## copper (Fm-3m, cubic), substitutional Mg-Mg pair on Cu sites, 108-site supercell
DFT-r2SCAN results
remark: not checked against measurements; only an order of magnitude, with no vibrational entropy
log10 of the equilibrium association constant K = [XY]/([X][Y]) in dilute solution at 100 °C (pair and free-solute concentrations per host atom): 1.4
log10 of the equilibrium association constant K = [XY]/([X][Y]) in dilute solution at 400 °C (pair and free-solute concentrations per host atom): 1.3

## clean (100)-oriented TiN surface, C atom (in CH3; bonded to 3 H, and to Ti of the surface) of the adsorbed product of the step AlMe2Cl → AlMeCl* + Me*, coverage 0.86 per nm²
PBEsol ΔSCF on r²SCAN+rVV10 geometries results
remark: not checked against measurements; the program warned about the relaxation's electronic state; the product may have lower forms
ΔBE(C 1s) vs. C bonded to 3 H and Al in AlMe2Cl(g) (adsorbate-free surface work function added): -4.17 eV